DFT results

Formula  Space group  Case  Theory  Remark  Result
Al$_{2}$BFe$_{2}$Tb  P4/mmm, tetragonal  -  r2SCAN  4f moments left out  site magnetic moment (max.) 1.80 Bohr magnetons; magnetization 0.00 T; absolute spin polarisation at the Fermi level 0.00 %; ferromagnetic stabilization energy relative to the lowest competing magnetic order -56 meV per magnetic atom
Bi$_{2}$SnTe$_{5}$  C2/m, monoclinic  -  r2SCAN+rVV10  -  crystal density 7.19 g/cc; energy relative to competing phases 15 meV atom⁻¹; E$_{coh}$ 2.86 eV/atom; DOS(E$_{F}$) 0.20 per eV per atom
HfMg$_{4}$N$_{4}$  Pnnm, orthorhombic  -  r2SCAN  -  E$_{form}$ -1.19 eV/atom
MnIr2B  R3m  -  r2SCAN  -  crystal density 15.07 g/cc; energy relative to competing phases 55 meV atom⁻¹; E$_{coh}$ 6.25 eV/atom; DOS(E$_{F}$) 0.38 per eV per atom
AlMnSi$_{2}$  C2/m, monoclinic  -  r2SCAN  the magnetic order is undecided  site magnetic moment (max.) 2.00 Bohr magnetons; magnetization 0.33 T; absolute spin polarisation at the Fermi level 21 %; ferromagnetic stabilization energy relative to the lowest competing magnetic order 0.0 meV per magnetic atom
Fe2MnGe  P4/mmm  -  r2SCAN  -  crystal density 8.09 g/cc; E$_{coh}$ 4.20 eV/atom; DOS(E$_{F}$) 0.398 per eV per atom
O$_{2}$Pb  P4$_{2}$/nmc, tetragonal  -  G₀W₀@HSE06 with spin-orbit coupling  -  signed inversion gap at the G0W0 level (negative when bands are inverted) 0.92 eV; G₀W₀ margin of the topological class 0.92 eV; persistent inversion energy in the single-shot GW approximation 0.92 eV
IrO$_{6}$V$_{2}$  P321, trigonal  double counting: following, bands: r2scan, kelvin: 600  r2SCAN+DMFT at 600 K  -  magnetic-ion PDOS normalized to the total DOS at the poorer DMFT gap edge (0 when the gap is absent or determined by a wide band) 0.00 %
AuGaO$_{5}$Si  P2$_{1}$/c, monoclinic  -  r2SCAN  -  volume per atom 11.7 Å³/atom
VPd2  Immm  (031) surface  r2SCAN  -  γ$_{surf}$ 1.83 J m⁻²
Hf$_{3}$Mg$_{4}$N$_{9}$V$_{2}$  C2/m, monoclinic  -  r2SCAN  -  theoretical E$_{g}$ 0.00 eV
Br$_{2}$CsMn$_{2}$Sb  P$\bar{4}$2m, tetragonal  -  r2SCAN+rVV10  -  theoretical E$_{g}$ 0.00 eV